DFT-PBEsol gives HfNb2C3 (P-3m1) (remark: without LO-TO splitting) an ω<sub>max</sub>(Γ) of 639 cm-1.
DFT-r2SCAN gives Se substituting for Ag in AgAlO2 (Pna21) (1 in 8) an a-axis length of 5.526 Å, a b-axis lattice constant of 6.882 Å, a lattice constant c of 5.436 Å, an average bond length at the dopant site (4 nearest neighbors) of 2.477 Å and a ΔV<sub>atom</sub>/V<sub>atom</sub> of 1.442 %.
DFT-HSE06 gives Hf2ZrIn3 (Cmmm) (remark: doubtful: it includes the strain energy of another functional's geometry) a heat of formation of -0.30 eV per atom.
mBEEF predicts that the (0 0 1) surface of ordered Mg<sub>0.5</sub>Zn<sub>0.5</sub>S (Pnma, No. 62) (13.7 Å film) has an ionization energy of 6.16 eV.
DFT-HSE06 gives AgLi<sub>3</sub>Sc<sub>4</sub>Se<sub>8</sub> (I-4, No. 82) a mixing enthalpy with respect to P-421m ScAgSe<sub>2</sub> and P-421m ScLiSe<sub>2</sub> of -0.045 meV per atom.
DFT-r2SCAN predicts that La3Co2Si2N3 (I4/mmm) has an a-axis length of 3.809 Å, a lattice constant c of 21.79 Å, a crystal density of 6.650 g/cm³, a mean nearest-neighbour distance of 2.199 Å and a separation of the closest pair of atoms of 1.772 Å.
DFT-PBEsol gives MnGa<sub>2</sub>O<sub>4</sub> (manganese gallate) (C2/m, No. 12) (remark: not the ground state) a volume of 10.7 Å³/atom.
r2SCAN+D3(BJ) gives a sheet of In2Te5 (C2/m) (1 layer) a cleaving energy of 0.31 J m⁻².
DFT-r2SCAN gives ordered LiSrAs<sub>0.5</sub>P<sub>0.5</sub> (Pmc2<sub>1</sub>, No. 26) a heat of formation of -1.17 eV per atom.
DFT-PBEsol predicts that OsLaRa<sub>2</sub>O<sub>6</sub> (Fm-3m, No. 225) (remark: not the ground state) has a lowest ω<sub>opt</sub>(Γ) (< 0 if imaginary) of 39.55 cm-1.
PET-OMat-S+D3(BJ) (machine-learned potential) gives ordered Hg<sub>0.2</sub>Zn<sub>0.8</sub>Se<sub>0.2</sub>Te<sub>0.8</sub> (R3m, No. 160) a compression modulus of 47 GPa.
DFT-r2SCAN predicts that NiCu3 (C2/m) has an a-axis length of 5.048 Å, a b-axis lattice constant of 5.048 Å and a lattice constant c of 7.425 Å.
DFT-r2SCAN gives the (0001) surface of Cu3Zn (P63/mmc) (8.4 Å film) a N(E) within ~0.2 eV of E<sub>F</sub> of 0.414 states/eV per atom.
DFT-HSE06 predicts that Sb substituting for Co in Co2HfSi2 (I4/mmm) (1 in 10) has a substitution energy E<sub>sub</sub> of 4.54 eV.
DFT-PBEsol predicts that In3Al2N2P3 (Imm2) (remark: doubtful) has a harmonic mean of the directional hole effective masses of 0.152 m_e.
DFT-HSE06 predicts that the (1 0 1) surface of rutile molybdenum dioxide (P4<sub>2</sub>/mnm, No. 136) (7.8 Å film) (remark: doubtful) has a magnetic moment per atom of 0.22 Bohr magnetons per atom.
DFT-r2SCAN predicts that ordered CaRhSi<sub>0.5</sub>Ge<sub>0.5</sub>N (P2<sub>1</sub>/m, No. 11) has a theoretical VBM–CBM gap of 0.00 eV.
WC gives Zn<sub>Ga</sub> in GaInBa<sub>2</sub>O<sub>5</sub> (Ima2, No. 46) (1 in 4) (remark: doubtful: it includes the strain energy of another functional's geometry) a substitution energy E<sub>sub</sub> of 2.54 eV.
DFT (LDA) gives the (11-20) surface of ZrVCN (R-3m, No. 166) (6.2 Å film) (remark: doubtful: it includes the strain energy of another functional's geometry) an E<sub>surf</sub> of 2.83 J m⁻².
DFT-r2SCAN predicts that Ga<sub>Zn</sub> (site 2 of 3) in AlZn<sub>4</sub>Au<sub>3</sub>Sr<sub>2</sub> (C222, No. 21) (1 in 12) has a ΔV<sub>atom</sub>/V<sub>atom</sub> of 0.145 %.
MS2 predicts that PbSn<sub>2</sub>Cd<sub>3</sub>Na<sub>3</sub>K<sub>3</sub>S<sub>12</sub> (C2, No. 5) has a strong-absorption onset (α = 10 μm⁻¹) of 2.449 eV, a R(589 nm) of 19.67 %, an index of refraction n for 589 nm light of 2.592, a k (589 nm) of 0.074, an index of refraction n for 193 nm light of 1.934 and a k (193 nm) of 1.525.
HSE03 gives a (11-20)-cut slab of AgBa<sub>2</sub>Si (about 9 Å thick (on the ordered crystal's own axes), with Cu for the outermost Ag) a highest spin moment of any atom of 0.036 Bohr magnetons.
DFT (LDA) gives the (1 1 0) surface of Mg<sub>3</sub>CaSr<sub>2</sub> (P4/mmm, No. 123) (11.5 Å film) (remark: doubtful: it includes the strain energy of another functional's geometry) an E<sub>surf</sub> of 0.57 J m⁻².
DFT-HSE06 predicts that Co<sub>2</sub>MoTi<sub>3</sub>Ge<sub>3</sub> (Amm2, No. 38) (remark: doubtful: it includes the strain energy of another functional's geometry) has a heat of formation of -0.47 eV per atom.